crystal & symmetry & system & method & remark & ΔEf [eV] \\
\hline
InGd3O6 & Cmc21 & neutral In on the Gd site (site 1 of 2), 40-atom cell, from the pure elements & PET-OMat-S (machine-learned potential) & - & 5.65 \\
GdBaCl5 & C2/c & neutral interstitial Gd, 28-atom cell, from the pure elements & DFT-PBEsol & - & 1.19 \\
RhIrLaSb2 & P4/nmm & neutral Sb monovacancy (4-fold site), 30-atom cell, from the pure elements & DFT-PBEsol & - & 2.45 \\
ordered In0.75Al0.25N & Pc & neutral N monovacancy (site 2 of 4), 32-atom cell, from the pure elements & r2SCAN+rVV10 & - & 2.39 \\
MoTaS3Te & Imm2 & neutral S monovacancy (site 2 of 3), 24-atom cell, from the pure elements & rVV10 & - & 3.25 \\
Zn2Cu7Ca3 & C2/m & neutral Cu monovacancy (7-fold site), 36-atom cell, from the pure elements & DFT-PBEsol & - & 0.97 \\
Ga3Pt4Sr2Sb & P-4m2 & neutral Pt monovacancy (site 1 of 3), 30-atom cell, from the pure elements & MACE-MPA-0 (machine-learned potential) & - & 1.32 \\
Cs4AuBr3 & Cmmm & neutral Cs interstitial, 32-atom cell, from the pure elements & DFT-PBEsol & - & 1.29 \\
CuNi & R-3m & neutral Cu monovacancy, 36-atom cell, Ni-rich & DFT-r2SCAN & - & 1.27 \\
Sn3Ge4C & P3m1 & neutral Sn monovacancy (site 1 of 3), 32-atom cell, from the pure elements & DFT-HSE06 & doubtful: it includes the strain energy of another functional's geometry & 1.50 \\
AgPd2S3 & P-3m1 & neutral Pd monovacancy (6-fold site), 36-atom cell, from the pure elements & r2SCAN+rVV10 & doubtful: it includes the strain energy of another functional's geometry & 3.24 \\
LuH2Br & - & neutral Lu monovacancy in a sheet, 32-atom cell, from the pure elements & DFT-r2SCAN & - & 6.68 \\